VTi (space group P4/nmm, no. 129), Hf-for-Ti substitution, 1 of 16 replaced by DFT (r2SCAN) → substitution energy 0.17 eV
Au5AgZn4 (space group P4/mmm), Sn substituting for Zn (8-fold site), 1 in 16 by vdW-DF2 (remark: doubtful: it includes the strain energy of another functional's geometry) → substitution energy 0.90 eV
Al5RuTi (space group P4/mmm, no. 123), Hf-for-Ti substitution, 1 of 4 replaced by DFT (r2SCAN) → substitution energy -0.14 eV
SnY3Te2 (space group C2/m, no. 12), Bi-for-Y substitution (site 2 of 2), 1 of 15 replaced by MACE-MPA-0 (machine-learned potential) → substitution energy 2.45 eV
tetragonal GaAgS2, B-for-Ga substitution, 1 of 8 replaced by MACE-MPA-0 (machine-learned potential) → substitution energy 1.44 eV
La2Au4AgGa3 (space group C222), Co substituting for Au (site 2 of 3), 1 in 12 by MACE-MPA-0 (machine-learned potential) → substitution energy 0.68 eV
AgLa4Mg3 (space group P4/mmm, no. 123), In-for-Ag substitution, 1 of 4 replaced by DFT (PBEsol) → substitution energy -0.49 eV
Y8Sb3Te4 (space group C2/m), P substituting for Te (site 3 of 3), 1 in 8 by PET-MAD-S 1.6 (machine-learned potential) → substitution energy -0.89 eV
RuTaBa2O6 (space group P4/mmm, no. 123), P-for-O substitution (next to 2 Ta), 1 of 24 replaced by r2SCAN+rVV10 → substitution energy 8.36 eV
V3MnGa2C2 (space group P3m1), Cr substituting for Mn, 1 in 4 by r2SCAN+rVV10 (remark: doubtful: it includes the strain energy of another functional's geometry) → substitution energy 0.25 eV
hexagonal GeSb4Te7, Ru-for-Ge substitution, 1 of 4 replaced by rev-vdW-DF2 → substitution energy 1.34 eV
BiMg2PO6 (space group Cmcm, no. 63), Se-for-O substitution (4-fold site), 1 of 24 replaced by hybrid DFT (HSE06) → substitution energy 4.50 eV